DFT results

gas-phase reaction SnCl4(NH3) → SnCl4 + NH3 by PBE0-D3(BJ) => d(Sn-N) to the leaving ligand in the reactant 2.340 Å, sum of Wiberg-Mayer bond orders to the leaving ligand 0.34, compliance-based force constant of the bond that breaks 70 N/m, q_Bader(leaving ligand) in the reactant 0.14 e, ΔE_elec for dissociation into unrelaxed fragments 112 kJ mol⁻¹
gaseous Al(O2CH), name: (formato)aluminium by ωB97X-D3(BJ) => charge on the Al atom from Hirshfeld population analysis (HPA) 0.27 e, Hirshfeld charge on the formato ligand -0.27 e
O-precovered Ru(0001) (0.25 ML, hcp sites, 2×2), C atom (bonded to 3 H and N; C-N 1.42 Å; one of 2 alike) of intact adsorbed HfCp(NMe2)3, coverage 0.99 per nm² by r²SCAN on r²SCAN+rVV10 geometries => ground-state QTAIM charge of C 0.38 e, atoms-in-molecules (AIM) charge on C with the core vacancy present and its charge counted -0.73 e, adsorbate Bader electron gain in the core-hole state (overstates charge transfer) 0.54
amorphous InGaZnO4 of low density (5.53 g/cm³), O atom (bonded to 2 In and 1 Zn; to 3 In and 1 Zn without the defect; 3.77 Å from the defect) at an O vacancy holding one H (charge -1; as H on metal; the missing O was bonded to 2 In and 1 Ga; nearest metals In at 1.9 Å, Ga at 1.9 Å, In at 2.1 Å, Zn at 3.9 Å and Zn at 3.9 Å) by LAK on r²SCAN geometries (remark: such values missed their lab check; a learned potential made the glass; metals trap two of the electrons, and in HSE06 such forms are almost never as stable as charge +1) => ¹⁷O C_Q 5.27 MHz
H-terminated Si(001)-2×1 (except at the reaction site), reaction Si2Cl6(g) → Si2Cl5* + Cl* (dissociative adsorption) at the two atoms of one dimer (bare Si and bare Si), 2.36 nm² cell by r²SCAN+rVV10 => Δμz per cell at the TS relative to the surface before reaction (z along the outward normal) -0.74 e Å, TS partial charge on the reacting Cl atom (Hirshfeld partitioning) -0.09 e, change in the cell's outward dipole (with the products adsorbed, from the surface before the step) -0.24 e Å
fcc Ir(100) with a single Si adatom per supercell, 118 Å² surface cell by r2SCAN meta-GGA (remark: not checked against measurements) => share of surface-reflected electrons that conserve k∥ 0.74, fraction of electrons undergoing interband reflection 0.26
gas-phase reaction MoO(OEt)4 → MoO(OEt)3 + OEt by a collision-limit estimate on ωB97M-V//PBE0-D3(BJ) (remark: not checked against measurements; unsure, as CCSD(T) disagrees) => log10 k∞ (s⁻¹), upper bound, 200 °C -6.8, log10 k∞ (s⁻¹), upper bound, 300 °C -1.9, log10 k∞ (s⁻¹), upper bound, 400 °C 1.6
[Ce(C2H3O2)(OH)(H2O)5]⁺(aq), distorted dodecahedral, doublet, ligand bound by 2 carboxyl O; ligand, in any protonation state: acetate by ωB97M-V/SMD//B3LYP-D4 with no outer waters => IAO-derived charge on the cerium atom 1.37 e, intrinsic atomic orbital charge on the acetate ligand -0.66 e, IAO charge per coordinated H2O (avg.) 0.15 e, q_IAO(OH ligand) -0.48 e, highest IAO charge on any H atom 0.427 e, spin population at the Ce center 1.01
two-Si-backed N dangling-bond trap near Si3N4 on polar-face GaN, 3.3 Å into the amorphous Si3N4 from interface 1, the Ga face, (0001), of GaN against Si3N4 by TASK (remark: one site in one model; one charge is only metastable; the glass itself may hold the carrier; the defect moves or rebonds away from this site; the same calculation in HSE06 missed its lab check) => thermodynamic charge transition level ε(0/-1) referenced to the GaN valence band maximum 0.07 eV
W(110) with 0.9 Cl/nm² on the terrace, etch step *W + *Cl → WCl(g) (the W is an adatom, and takes Cl from the terrace), 1.13 nm² cell by rev-vdW-DF2//r²SCAN+rVV10 (remark: not checked against measurements; a higher saddle may lie on the way; the open-shell product is less sure) => overall activation barrier including product desorption (maximum energy increase from any state to a subsequent one) 7.43 eV
Pca2₁ ZrO2 with 6.25% Y on cation sites, compensated by vacancies on 1.56% of O sites, (001) film at -2% biaxial strain, one quasi-random Zr30Y2O63 cell, single domain, axis 1 the long one and 3 along the polarization as counted from fluorite by GGA-PBEsol (remark: not checked against measurements) => elastic modulus C11 404 GPa, elastic modulus C22 370 GPa, elastic modulus C33 390 GPa, elastic modulus C23 143 GPa, elastic modulus C13 137 GPa, elastic modulus C12 191 GPa
the Si vacancy on Si-terminated C40 NbSi2(10-11), ideal cut by RPBE (remark: the same calculation in r2SCAN missed its lab check on pure metals' adatoms; its lowest form is 2 × Si vacancy plus Si adatom; a lower path may exist; may depend on the cell's size; may not be converged with the cell's size; uses lower magnetic states in which it wasn't relaxed; another, rearranged cut of this plane is lower; this ideal face wouldn't be stable in equilibrium) => migration barrier along [010] 0.72 eV, Em along [010] (from the lowest metastable state on the path) 0.45 eV, migration energy perpendicular to [010] 1.50 eV, ETS − E(lowest metastable state) on the migration path across [010] 1.23 eV
unsupported 8-cation-layer (101) slab cleaved from ferroelectric o-Hf0.5Zr0.5O2 (Pca21), polar axis c, Hf and Zr in alternate planes, with 1 × (O replaced by N on the positive face and H⁺ added on the negative face) per 37 Å² cell by r²SCAN on r²SCAN+rVV10 geometries (remark: not checked against measurements; sensitive to the arrangement of H) => vacuum-level shift on going from the negatively to the positively polarised face 0.37 eV
amorphous HfO2 with 6.7 OH groups/nm², surface O atom (bonded to H and Hf, and to Sn of the adsorbate; donating an H bond to O; level with the adsorbate-free surface's top heavy atom) beside intact adsorbed Sn(NMe2)4, coverage 0.84 per nm² by HSE06 ΔSCF on r²SCAN+rVV10 geometries (remark: its lab check passed, but had no case like this; one small patch, and a learned potential made the glass; at best metastable, as a reacted form is lower; a bond of the surface opens) => O 1s core-electron binding energy (CEBE) from the adsorbate-free substrate's vacuum level on a scale anchored to one measured line 535.59 eV, O 1s core-level shift with respect to the substrate line 1.24 eV
gas-phase EI fragmentation pathway (SiF3)2O + e⁻ → SiF3OSiF2 + F⁺ + 2e⁻, parent molecule: hexafluorodisiloxane by B2GP-PLYP-D3(BJ)//ωB97X-D3(BJ) (remark: not checked against measurements) => thermodynamic threshold (T = 0 K) 24.33 eV
amorphous 1:1:2 indium-gallium-zinc oxide, Zn atom (bonded to 6 O; to 5 O without the defect; 2.51 Å from the defect) at interstitial H (charge -1; as a hydroxyl; nearest metals Zn at 2.5 Å, Zn at 2.5 Å, Zn at 2.6 Å, Ga at 2.7 Å and In at 2.8 Å) by r2SCAN meta-GGA (remark: not checked against measurements; a learned potential made the glass; metals trap two of the electrons, and in HSE06 such forms are almost never as stable as charge +1; includes a lasting rearrangement of the glass; without the cell's charged background, about 0.2 eV higher per unit of positive charge; with the core hole its sign may differ) => Zn 1s BE shift (initial state only) vs. mean Zn BE of the defect-free film -0.26 eV, Zn 1s BE shift (initial state only, same atom, defective minus pristine) -0.24 eV
gas-phase reaction B(vinyl)3 → BH(vinyl)2 + C2H2 by transition-state theory on PBE0-D3(BJ) (remark: not checked against measurements) => lg(k∞/s⁻¹) at T = 200 °C -10.7, lg(k∞/s⁻¹) at T = 300 °C -6.3, lg(k∞/s⁻¹) at T = 400 °C -3.1
gas-phase reaction GeBr4 + HF → GeFBr3 + HBr by PBE0-D3(BJ) (remark: not checked against measurements; the barrier from the reactants' complex may be much higher) => one-step activation enthalpy at 298 K relative to the separated reactants 113.5 kJ mol⁻¹, entropy of activation at 298 K and 1 bar (elementary step, from separated reactants) -128 J/(mol K)
amorphous Si3N4 with 4.3 NH2 and 4.3 NH per nm², carrying the product of Mo(C6H6)2 → Mo(C6H6)* + C6H6, reaction Mo(C6H6)* + H2 → Mo(H2)* + C6H6 (with the co-reactant's H-H bond parted), 1.16 nm² cell by r²SCAN+rVV10 (remark: not checked against measurements; a higher saddle may lie on the way; a lower path may exist; a structure isn't fully relaxed; includes a rearrangement of the surface; its edge-sharing tetrahedra may be unusually reactive; its electronic state is in doubt; one patch of a glass that a learned potential made; the adsorbed molecule has a nearly broken bond; the precursor's own reaction is doubtful; the products lie above the transition state; the saddle may be that of another motion; the slab has a lower form) => activation barrier relative to the adsorbed state 2.01 eV
PH3 on the bare (010) surface of orthorhombic NiSi (Pnma, b the shortest lattice parameter), coverage 0.89 per nm², reacted: split into PH2 (on Si) and H (on Si), 1 P-H bond opened by vdW-DF2 (remark: not checked against measurements; the thin slab distorts; the surface is metastable, as it has a lower form; other products may be lower) => reaction energy for chemisorption from the gas, with reaction at the surface (negative = exothermic) -1.07 eV
single phosphorus atom substituted into the molybdenum lattice 5.2 Å beneath the (111) face by rev-vdW-DF2 (remark: this method missed its lab check on pure metals) => E_subst for P replacing Mo, with μ(P) = E(PH3, gas) − (3/2)E(H2, gas) and μ(Mo) = E(solid Mo) per atom -0.02 eV
4H-silicon carbide, F incorporated on the C sublattice (FC), 4H polytype, hexagonal (h) C site, charge +1, F relaxed off the site, no free-carrier scattering, 1e20 defects/cm³ by r²SCAN + T-matrix and Boltzmann transport (remark: this method missed its lab check on dopants that give free carriers; the defect's scattering is probably a little low) => ⟨τph-def⁻¹⟩ at 2 THz (IFC perturbation only) 0.88 ns⁻¹, ⟨τph-def⁻¹⟩ at 3 THz (IFC perturbation only) 6.1 ns⁻¹, ⟨τph-def⁻¹⟩ at 4 THz (IFC perturbation only) 35 ns⁻¹, ⟨τph-def⁻¹⟩ at 6 THz (IFC perturbation only) 210 ns⁻¹, ⟨τph-def⁻¹⟩ at 8 THz (IFC perturbation only) 110 ns⁻¹, ⟨τph-def⁻¹⟩ at 12 THz (IFC perturbation only) 95 ns⁻¹
H⁻ + AlH(NH2)⁺ ion-pair channel of gas-phase AlH2(NH2) under electron impact by PBE0-D3(BJ)//ωB97X-D3(BJ) (remark: not checked against measurements) => thermodynamic threshold (T = 0 K) 9.81 eV
gas-phase EI fragmentation pathway SbF2Br + e⁻ → SbFBr + F⁺ + 2e⁻ by PBE0-D3(BJ)//ωB97X-D3(BJ) (remark: not checked against measurements) => thermodynamic threshold (T = 0 K) 22.03 eV